crystal  case  functional  remark  result
reactant complex of the gas-phase reaction Hf(N(CH3)2)3Cp + C6H5OH → Hf(OC6H5)(N(CH3)2)3 + CpH  singlet; second reactant: a molecular model of a phenolic hydroxyl; surface modeled: an oxidised carbon mask, or a resist  ωB97X-D3(BJ)  -  scissile Hf–C bond distance 2.51 angstrom; Mayer bond index of the Hf-C bond that the reaction cleaves 1.71; scissile H–O bond distance 0.99 angstrom; Mayer bond index of the H-O bond that the reaction cleaves 0.91; r_Hf–O (bond formed during the reaction) 3.95 angstrom; hafnium-oxygen bond order from Mayer analysis for the bond that the reaction forms 0.02
transition state of the gas-phase reaction HfCpCl3 + Si(OCH3)(OSiH3)3 → Hf(OSi(OSiH3)3)Cl3 + cyclo[CH(CH3)CHCHCHCH]  singlet path; second reactant: a molecular model of a methoxy group; surface modeled: silica  ωB97X-D3(BJ)  another of the model's groups binds in the highest saddle, which may lie too low  length of the breaking Hf–C bond 2.45 angstrom; Mayer bond index of the breaking Hf···C bond 0.70; length of the breaking C–O bond 1.97 angstrom; Mayer bond index of the breaking C···O bond 0.25; Hf···O separation in the nascent bond 2.14 angstrom; Hf–O Mayer bond order (forming bond) 0.54
product complex of the gas-phase reaction Hf(CH3O)(MeCp)2(CH3) + Si(NH2)4 → Hf(CH3O)(MeCp)2(NH2) + Si(CH3)(NH2)3  singlet; second reactant: a molecular model of an amino group; surface modeled: silicon nitride  ωB97X-D3(BJ)  -  scissile Hf–C bond distance 5.72 angstrom; Mayer bond index of the Hf-C bond that the reaction cleaves 0.00; scissile Si–N bond distance 4.71 angstrom; Mayer bond index of the Si-N bond that the reaction cleaves 0.00; r_Hf–N (bond formed during the reaction) 2.08 angstrom; hafnium-nitrogen bond order from Mayer analysis for the bond that the reaction forms 0.99
transition state of the gas-phase reaction Hf(N(CH3)2)3Cp + HOSiH2OSiH2OH → Hf(OSiH2OSiH2OH)(N(CH3)2)3 + CpH  singlet path; second reactant: a molecular model of a pair of neighbouring silanols; surface modeled: silica  ωB97X-D3(BJ)  another of the model's groups binds in the highest saddle, which may lie too low  length of the breaking Hf–C bond 2.72 angstrom; Mayer bond index of the breaking Hf···C bond 0.62; length of the breaking H–O bond 1.22 angstrom; Mayer bond index of the breaking H···O bond 0.38; Hf···O separation in the nascent bond 2.16 angstrom; Hf–O Mayer bond order (forming bond) 0.53
intermediate of the gas-phase reaction Hf(CH3O)3Cp + HOSiH2OSiH2OH → Hf(OSiH2OSiH2OH)(CH3O)3 + CpH  singlet, whose only reacting bonds are the old H-O and the new Hf-O and the new H-C; path: direct proton transfer from the second OH; second reactant: a molecular model of a pair of neighbouring silanols; surface modeled: silica  ωB97X-D3(BJ)  -  scissile Hf–C bond distance 3.02 angstrom; Mayer bond index of the Hf-C bond that the reaction cleaves 0.26; H-O distance (shorter bond that the reaction breaks) 0.98 Å; H-O Mayer bond order (shorter bond that the reaction breaks) 0.87; H-O distance (longer bond that the reaction breaks) 2.54 Å; H-O Mayer bond order (longer bond that the reaction breaks) 0.00
transition state of the gas-phase reaction Hf(CH3O)(MeCp)2(CH3) + HOSiH2OSiH2OH → Hf(OSiH2OSiH2OH)(CH3O)(MeCp)(CH3) + MeCpH  singlet path; second reactant: a molecular model of a pair of neighbouring silanols; surface modeled: silica; MeCpH: 1-methylcyclopentadiene  ωB97X-D3(BJ)  -  length of the breaking Hf–C bond 2.57 angstrom; Mayer bond index of the breaking Hf···C bond 0.81; length of the breaking H–O bond 1.26 angstrom; Mayer bond index of the breaking H···O bond 0.35; Hf···O separation in the nascent bond 2.15 angstrom; Hf–O Mayer bond order (forming bond) 0.54
reactant complex of the gas-phase reaction Hf(CH3O)(MeCp)2(CH3) + C6H5OH → Hf(OC6H5)(CH3O)(MeCp)2 + CH4  singlet; second reactant: a molecular model of a phenolic hydroxyl; surface modeled: an oxidised carbon mask, or a resist  ωB97X-D3(BJ)  -  scissile Hf–C bond distance 2.26 angstrom; Mayer bond index of the Hf-C bond that the reaction cleaves 1.09; scissile H–O bond distance 0.99 angstrom; Mayer bond index of the H-O bond that the reaction cleaves 0.91; r_Hf–O (bond formed during the reaction) 4.10 angstrom; hafnium-oxygen bond order from Mayer analysis for the bond that the reaction forms 0.00
reactant complex of the gas-phase reaction Hf(CH3O)(MeCp)2(CH3) + SiH3NHSiH3 → Hf(N(SiH3)2)(CH3O)(MeCp)(CH3) + MeCpH  singlet; second reactant: a molecular model of an imide bridge; surface modeled: silicon nitride; MeCpH: 1-methylcyclopentadiene  ωB97X-D3(BJ)  -  scissile Hf–C bond distance 2.50 angstrom; Mayer bond index of the Hf-C bond that the reaction cleaves 1.66; scissile H–N bond distance 1.02 angstrom; Mayer bond index of the H-N bond that the reaction cleaves 0.82; r_Hf–N (bond formed during the reaction) 4.11 angstrom; hafnium-nitrogen bond order from Mayer analysis for the bond that the reaction forms 0.04
the gas-phase reaction Hf(CH3O)(MeCp)2(CH3) + C6H5OH → Hf(OC6H5)(CH3O)(MeCp)(CH3) + MeCpH  second reactant: a molecular model of a phenolic hydroxyl; surface modeled: an oxidised carbon mask, or a resist; MeCpH: 1-methylcyclopentadiene  ωB97X-D3(BJ)  -  d(Hf-C) for the reacting bond of reactant 1 2.50 angstrom; Mayer bond order in reactant 1 of the Hf–C bond involved in the reaction 1.63; Hirshfeld charge of Hf in the first reactant 0.56 e; H–O interatomic distance for the bond undergoing reaction in the second reactant 0.96 angstrom; MBO of the reacting H–O bond in reactant 2 0.96
transition state of the gas-phase reaction Hf(CH3)2Cp2 + Si(OH)(OSiH3)3 → Hf(CH3)Cp2(OH) + Si(CH3)(OSiH3)3  singlet path; second reactant: a molecular model of a lone silanol; surface modeled: silica  ωB97X-D3(BJ)  -  length of the breaking Hf–C bond 2.49 angstrom; Mayer bond index of the breaking Hf···C bond 0.68; length of the breaking Si–O bond 1.68 angstrom; Mayer bond index of the breaking Si···O bond 1.00; Hf···O separation in the nascent bond 2.24 angstrom; Hf–O Mayer bond order (forming bond) 0.35
gas-phase reaction Hf(CH3O)3Cp + SiF(OH)(OSiH3)2 → Hf(OSiF(OSiH3)2)(CH3O)3 + CpH  second reactant: a molecular model of a silanol beside a fluoride; surface modeled: silica  ωB97X-D3(BJ)  -  d(Hf-C) for the reacting bond of reactant 1 2.51 angstrom; Mayer bond order in reactant 1 of the Hf–C bond involved in the reaction 1.56; Hirshfeld charge of Hf in the first reactant 0.73 e; H–O interatomic distance for the bond undergoing reaction in the second reactant 0.96 angstrom; MBO of the reacting H–O bond in reactant 2 0.93
the gas-phase reaction HfCpCl3 + cyclo[OSiH2OSiH2OSiH2OSiH2] → Hf(OSiH2OSiH2OSiH2OSiH2(cyclo[CHCHCHCHCH]))Cl3  second reactant: a molecular model of a siloxane ring of four Si; surface modeled: silica  ωB97X-D3(BJ)  the new group bends back onto the metal, which a surface may not allow  d(Hf–C) of the broken bond in the product 4.23 angstrom; product Mayer bond order for the broken hafnium–carbon bond 0.00; d(Hf–O) of the new bond in the product 1.93 angstrom; Mayer bond index for the Hf-O bond formed in the product 1.00; d(Si–C) of the new bond in the product 1.87 angstrom; Mayer bond index for the Si-C bond formed in the product 0.96
reactant complex of the gas-phase reaction Hf(CH3)2Cp2 + Si(OH)(OSiH3)3 → Hf(OSi(OSiH3)3)(CH3)2Cp + CpH  singlet; second reactant: a molecular model of a lone silanol; surface modeled: silica  ωB97X-D3(BJ)  -  scissile Hf–C bond distance 2.49 angstrom; Mayer bond index of the Hf-C bond that the reaction cleaves 1.75; scissile H–O bond distance 0.97 angstrom; Mayer bond index of the H-O bond that the reaction cleaves 0.88; r_Hf–O (bond formed during the reaction) 4.07 angstrom; hafnium-oxygen bond order from Mayer analysis for the bond that the reaction forms 0.00
reactant complex of the gas-phase reaction Hf(CH3O)3Cp + Si(NH2)4 → Hf(CH3O)3(NH2) + Si(NH2)3(cyclo[CHCHCHCHCH])  singlet; second reactant: a molecular model of an amino group; surface modeled: silicon nitride  ωB97X-D3(BJ)  -  scissile Hf–C bond distance 2.54 angstrom; Mayer bond index of the Hf-C bond that the reaction cleaves 1.59; scissile Si–N bond distance 1.77 angstrom; Mayer bond index of the Si-N bond that the reaction cleaves 1.02; r_Hf–N (bond formed during the reaction) 2.41 angstrom; hafnium-nitrogen bond order from Mayer analysis for the bond that the reaction forms 0.36
gaseous HfMeCl2⁺  singlet, cation of: dichloro(methyl)hafnium  ωB97X-D3(BJ)  -  Hf-C internuclear distance 2.129 angstrom; centre-to-ligand Hf–Cl distance 2.258 angstrom; min ∠C-Hf-Cl 104 °; maximum C–Hf–Cl valence angle 105 °; bond angle ∠(Cl–Hf–Cl) 111 °
gas-phase reaction Hf(CH3O)(MeCp)2(CH3) + Si(OH)(NH2)3 → Hf(OSi(NH2)3)(CH3O)(MeCp)(CH3) + MeCpH  second reactant: a molecular model of a silanol on nitride; surface modeled: silicon nitride; MeCpH: 1-methylcyclopentadiene  ωB97X-D3(BJ)  -  d(Hf-C) for the reacting bond of reactant 1 2.50 angstrom; Mayer bond order in reactant 1 of the Hf–C bond involved in the reaction 1.63; Hirshfeld charge of Hf in the first reactant 0.56 e; H–O interatomic distance for the bond undergoing reaction in the second reactant 0.96 angstrom; MBO of the reacting H–O bond in reactant 2 0.94
the transition state of the gas-phase reaction Hf(CH3O)(MeCp)2(CH3) + HOSiH2OSiH2OH → Hf(OSiH2OSiH2OH)(CH3O)(MeCp)2 + CH4  singlet path; second reactant: a molecular model of a pair of neighbouring silanols; surface modeled: silica  ωB97X-D3(BJ)  -  length of the breaking Hf–C bond 2.52 angstrom; Mayer bond index of the breaking Hf···C bond 0.74; length of the breaking H–O bond 1.06 angstrom; Mayer bond index of the breaking H···O bond 0.58; Hf···O separation in the nascent bond 2.31 angstrom; Hf–O Mayer bond order (forming bond) 0.38
transition state of the gas-phase reaction Hf(CH3O)3Cp + SiF(OH)(OSiH3)2 → Hf(OSiF(OSiH3)2)(CH3O)3 + CpH  singlet path; second reactant: a molecular model of a silanol beside a fluoride; surface modeled: silica  ωB97X-D3(BJ)  -  length of the breaking Hf–C bond 2.58 angstrom; Mayer bond index of the breaking Hf···C bond 0.66; length of the breaking H–O bond 1.24 angstrom; Mayer bond index of the breaking H···O bond 0.37; Hf···O separation in the nascent bond 2.13 angstrom; Hf–O Mayer bond order (forming bond) 0.56
gas-phase reaction Hf(CH3O)(MeCp)2(CH3) + SiH3OH → Hf(OSiH3)(CH3O)(MeCp)2 + CH4  second reactant: a molecular model of a lone silanol, in its smallest model; surface modeled: silica  ωB97X-D3(BJ)  -  d(Hf-C) for the reacting bond of reactant 1 2.27 angstrom; Mayer bond order in reactant 1 of the Hf–C bond involved in the reaction 1.07; Hirshfeld charge of Hf in the first reactant 0.56 e; H–O interatomic distance for the bond undergoing reaction in the second reactant 0.96 angstrom; MBO of the reacting H–O bond in reactant 2 0.94
transition state of the gas-phase reaction Hf(MeCp)2(CH3)2 + HOSiH2OSiH2OH → Hf(OSiH2OSiH2OH)(MeCp)(CH3)2 + MeCpH  singlet path; second reactant: a molecular model of a pair of neighbouring silanols; surface modeled: silica; MeCpH: 1-methylcyclopentadiene  ωB97X-D3(BJ)  another of the model's groups binds in the highest saddle, which may lie too low  length of the breaking Hf–C bond 3.32 angstrom; Mayer bond index of the breaking Hf···C bond 0.30; length of the breaking H–O bond 1.17 angstrom; Mayer bond index of the breaking H···O bond 0.41; Hf···O separation in the nascent bond 2.19 angstrom; Hf–O Mayer bond order (forming bond) 0.50
gas-phase reaction HfCpCl3 + SiH3OH → Hf(OSiH3)Cl3 + CpH  second reactant: a molecular model of a lone silanol, in its smallest model; surface modeled: silica  ωB97X-D3(BJ)  -  d(Hf-C) for the reacting bond of reactant 1 2.47 angstrom; Mayer bond order in reactant 1 of the Hf–C bond involved in the reaction 1.82; Hirshfeld charge of Hf in the first reactant 0.56 e; H–O interatomic distance for the bond undergoing reaction in the second reactant 0.96 angstrom; MBO of the reacting H–O bond in reactant 2 0.94
product complex of the gas-phase reaction Hf(CH3)2Cp2 + SiH(OSiH3)3 → HfH(CH3)2Cp + Si(OSiH3)3(cyclo[CHCHCHCHCH])  singlet; second reactant: a molecular model of a hydride; surface modeled: silica  ωB97X-D3(BJ)  -  scissile Hf–C bond distance 4.09 angstrom; Mayer bond index of the Hf-C bond that the reaction cleaves 0.00; scissile Si–H bond distance 2.48 angstrom; Mayer bond index of the Si-H bond that the reaction cleaves 0.09; r_Hf–H (bond formed during the reaction) 1.90 angstrom; hafnium-hydrogen bond order from Mayer analysis for the bond that the reaction forms 0.64
gaseous Hf(iPr)Cl3⁻  doublet, anion of: trichloro(isopropyl)hafnium  ωB97X-D3(BJ)  -  centre-to-ligand Hf–C distance 2.258 angstrom; centre-to-ligand Hf–Cl distance 2.433 angstrom; min ∠C-Hf-Cl 93 °; maximum C–Hf–Cl valence angle 132 °; minimum Cl-Hf-Cl angle 100 °; widest angle at hafnium between two Hf–Cl bonds 147 °
gas-phase reaction Hf(CH3)2Cp2 + B(OH)(OSiH3)2 → Hf(OB(OSiH3)2)(CH3)2Cp + CpH  second reactant: a molecular model of boron's hydroxyl; surface modeled: silica  ωB97X-D3(BJ)  -  d(Hf-C) for the reacting bond of reactant 1 2.50 angstrom; Mayer bond order in reactant 1 of the Hf–C bond involved in the reaction 1.67; Hirshfeld charge of Hf in the first reactant 0.53 e; H–O interatomic distance for the bond undergoing reaction in the second reactant 0.96 angstrom; MBO of the reacting H–O bond in reactant 2 0.91
gas-phase reaction HfCpCl3 + Si(O)(OSiH3)2 → Hf(OSi(OSiH3)2(cyclo[CHCHCHCHCH]))Cl3  second reactant: a molecular model of a silanone, which is an Si=O; surface modeled: silica  ωB97X-D3(BJ)  -  d(Hf-C) for the reacting bond of reactant 1 2.47 angstrom; Mayer bond order in reactant 1 of the Hf–C bond involved in the reaction 1.82; Hirshfeld charge of Hf in the first reactant 0.56 e
gaseous Hf(CF3)Cl3⁻  doublet, anion of: trichloro(trifluoromethyl)hafnium  ωB97X-D3(BJ)  -  Hf-C internuclear distance 2.341 angstrom; centre-to-ligand Hf–Cl distance 2.406 angstrom; min ∠C-Hf-Cl 92 °; maximum C–Hf–Cl valence angle 134 °; minimum Cl-Hf-Cl angle 104 °; widest angle at hafnium between two Hf–Cl bonds 138 °
intermediate of the gas-phase reaction Hf(CH3O)3Cp + Si(NH2)4 → Hf(CH3O)3(NH2) + Si(NH2)3(cyclo[CHCHCHCHCH])  singlet, with both the old and the new bonds; second reactant: a molecular model of an amino group; surface modeled: silicon nitride  ωB97X-D3(BJ)  -  scissile Hf–C bond distance 2.98 angstrom; Mayer bond index of the Hf-C bond that the reaction cleaves 0.29; scissile Si–N bond distance 1.96 angstrom; Mayer bond index of the Si-N bond that the reaction cleaves 0.76; r_Hf–N (bond formed during the reaction) 2.26 angstrom; hafnium-nitrogen bond order from Mayer analysis for the bond that the reaction forms 0.59
the transition state of the gas-phase reaction Hf(MeCp)2(CH3)2 + SiH3NHSiH3 → Hf(N(SiH3)2)(MeCp)2(CH3) + CH4  singlet path; second reactant: a molecular model of an imide bridge; surface modeled: silicon nitride  ωB97X-D3(BJ)  -  length of the breaking Hf–C bond 2.58 angstrom; Mayer bond index of the breaking Hf···C bond 0.67; length of the breaking H–N bond 1.21 angstrom; Mayer bond index of the breaking H···N bond 0.37; Hf···N separation in the nascent bond 2.42 angstrom; Hf–N Mayer bond order (forming bond) 0.36
reactant complex of the gas-phase reaction HfCp2Cl2 + Si(OH)(NH2)3 → Hf(OSi(NH2)3)CpCl2 + CpH  singlet; second reactant: a molecular model of a silanol on nitride; surface modeled: silicon nitride  ωB97X-D3(BJ)  -  scissile Hf–C bond distance 2.48 angstrom; Mayer bond index of the Hf-C bond that the reaction cleaves 1.91; scissile H–O bond distance 0.97 angstrom; Mayer bond index of the H-O bond that the reaction cleaves 0.88; r_Hf–O (bond formed during the reaction) 3.82 angstrom; hafnium-oxygen bond order from Mayer analysis for the bond that the reaction forms 0.04
the gas-phase reaction Hf(CH3)2Cp2 + SiH3NHSiH3 → Hf(N(SiH3)2)(CH3)Cp2 + CH4  second reactant: a molecular model of an imide bridge; surface modeled: silicon nitride  ωB97X-D3(BJ)  -  d(Hf-C) for the reacting bond of reactant 1 2.25 angstrom; Mayer bond order in reactant 1 of the Hf–C bond involved in the reaction 1.07; Hirshfeld charge of Hf in the first reactant 0.53 e; H–N interatomic distance for the bond undergoing reaction in the second reactant 1.01 angstrom; MBO of the reacting H–N bond in reactant 2 0.91
reactant complex of the gas-phase reaction Hf(N(CH3)2)3Cp + HOSiH2OSiH2OH → Hf(OSiH2OSiH2OH)(N(CH3)2)3 + CpH  singlet; path: proton relay through the neighboring OH; second reactant: a molecular model of a pair of neighbouring silanols; surface modeled: silica  ωB97X-D3(BJ)  -  scissile Hf–C bond distance 2.50 angstrom; Mayer bond index of the Hf-C bond that the reaction cleaves 1.77; H-O distance (shorter bond that the reaction breaks) 0.96 Å; H-O Mayer bond order (shorter bond that the reaction breaks) 0.94; H-O distance (longer bond that the reaction breaks) 0.97 Å; H-O Mayer bond order (longer bond that the reaction breaks) 0.89
gas-phase reaction Hf(N(CH3)2)3Cp + C6H5OH → Hf(OC6H5)(N(CH3)2)3 + CpH  second reactant: a molecular model of a phenolic hydroxyl; surface modeled: an oxidised carbon mask, or a resist  ωB97X-D3(BJ)  -  d(Hf-C) for the reacting bond of reactant 1 2.51 angstrom; Mayer bond order in reactant 1 of the Hf–C bond involved in the reaction 1.60; Hirshfeld charge of Hf in the first reactant 0.63 e; H–O interatomic distance for the bond undergoing reaction in the second reactant 0.96 angstrom; MBO of the reacting H–O bond in reactant 2 0.96